DFT results

Crystal  Symmetry  Case  experimental value  Theory  Calculated bandgap [eV]
In₂AuNi  No. 10  biaxial ε∥ = +0.75%, (100) plane  -  PBE  0.0
Si₅CGe₄  No. 160  +3% biaxial (0001) strain at constant perpendicular cell length  -  GFN1-xTB (tight binding)  0.0
Rh₉Mo  No. 187  -  -  rev-vdW-DF2  0.0
ordered CdS₀.₇₅Se₀.₂₅  No. 6  -  -  HSEsol  1.8
ordered Mg₀.₅Cd₀.₅Te  No. 156  under +4.5% shear between [11̄00] and [0001]  -  r2SCAN  1.7
W2SeTe3  P3m1  -  -  PBE+D3(BJ)  0.6
Cd2SeTe  P3m1  -  -  r2SCANh  1.1
4H-ZnSe  -  -  ZnSe (F-43m): band gap = 2.58 eV (298 K)  GW (G₀W₀@PBE)  2.3
HfZr3Se8  P-43m  at 1 GPa  -  HSE06@PBE  1.5
GaTe  -  2D sheet, in-plane uniaxial ε = +2%, ⊥ shortest lattice translation  -  PBE+D3(BJ)  1.4
ordered Sr₀.₅Ba₀.₅HfO₃  No. 123  under uniaxial strain of -1.5% in the [110] direction, other dimensions fixed  -  LDA  3.5
Ag2Ga2SeS3  Cm  P1 order with 67% unlike pairs  -  LDA  0.1